At the PBEsol level, tetragonal CuDyOSe [P4/nmm] (remark: not the ground state) shows a net magnetic moment of 1.25 μB per atom.
According to r²SCAN, the (100) surface of Sc2SbBi [Pbcm] (8.3 Å film) has a surface energy of 0.92 J/m².
According to HSE12, a neutral Al vacancy (site 8 of 9) in Pt5NiAl9 [P3m1] (45-atom cell) has a density of states within about 0.4 eV of the Fermi level of 0.198 states/eV per atom.
At the HSE12s level, a (10-10)-oriented surface of trigonal La2Sr [P-3m1] (16.4 Å thick) shows a calculated band gap of 0.00 eV.
At the LDA level, a 2D form of monoclinic ordered Sn0.5Ge0.5SSe [Cm] (number of layers: 1) shows a calculated smallest direct gap of 0.502 eV.
At the SCAN+rVV10 level, a N substitutional on P (N_P) (site 3 of 3) in orthorhombic ordered GaP0.75As0.125Sb0.125 [Amm2] (N doping level: 8.33%) shows a calculated gap between filled and empty levels of 0.135 eV.
According to HSE06, monoclinic GaAl5N2P3As [Cm] (remark: doubtful: it includes the strain energy of another functional's geometry) has an energy of mixing from Ga6N2P3As and Al6N2P3As in the Cm structure of 13.35 meV/atom.
According to LDA, a (110)-oriented surface of tetragonal ordered W1.5Mo0.5Cr [P4/mmm] (8.6 Å thick) (remark: doubtful: it includes the strain energy of another functional's geometry) has a surface energy of 3.47 J/m².